Calculations on the (10-11) surface of Ta3Nb4Co6 (R-3m) (12.6 Å film) with DFT-HSE06 yield a DOS near EF (about ±0.2 eV) of 0.751 states/eV per atom.